compound & space group & system & method & result \\
\hline
W3MoSi2 & Fmm2 & +2% uniaxial strain along [100] & DFT-r2SCAN & cell volume per atom 14.6 A^3/atom \\
Pt₅Cu & P-6m2, no. 187 & - & EAM (force field) & elastic modulus C44 41.07 GPa; Voigt-Reuss-Hill Poisson ratio ν_VRH 0.388; polycrystalline longitudinal sound velocity 3.893 km/s; S-wave velocity of the polycrystalline material 1.664 km/s; θ_D from the mean sound velocity 230.1 K \\